iron monophosphide (FeP) (P63/mmc) by DFT-r2SCAN → formation energy -0.19 eV per atom; vs measured: FeP (Pnma): formation enthalpy -28 kcal/mol (298 K)
Mo6PbSe4S4 (P-1), +1% biaxial strain in the (001) plane, other dimensions held by DFT-PBE → energy relative to the unstrained cell 1.184 meV/atom, mean in-plane stress, positive in tension 1.325 GPa
beta-lithium aluminide (Fd-3m), +0.75% biaxial strain in the (001) plane by SevenNet-l3i5 (machine-learned potential) (remark: without LO-TO splitting) → highest zone-center phonon 373 cm⁻¹
SnGeSiO6 (P2) by rigid-ion Morse (force field) → volume 18.0 Å³ per atom